DFT results

tetragonal Ta₅Fe(110) (P4/mmm), 4.5 Å thick film by HSE -> net magnetization 0.1 Bohr magnetons per atom
orthorhombic Pb₄CdS₅(100) (Immm), 8.2 Å thick film by HSE12s (remark: doubtful: it includes the strain energy of another functional's geometry) -> surface energy per unit area 0.3 J/m^2
hexagonal RhIn₂(101̄0) (P6̄2m), 12.8 Å thick film by HISS -> electronic density of states near the Fermi level (within about 0.2 eV) 0.361 states/eV per atom
rhombohedral Pb₄CdS₃Se₂(112̄0) (R3m), 8.3 Å thick film by HISS -> calculated minimum direct band gap 2.509 eV